First-principles data

HSE06 ΔSCF on r2SCAN geometries predicts that an O atom (neighbours In at 2.18 Å (which has 5 O), In at 2.22 Å (5 O), In at 2.26 Å (6 O), In at 2.27 Å (5 O)) in amorphous InGaZnO4 (cooled at 270 K/ps) (defect-free, quenched sample 8) (remark: not checked against measurements; a learned potential made the glass) has an O 1s core-level binding energy shift relative to the O average in the defect-free film of -0.30 eV.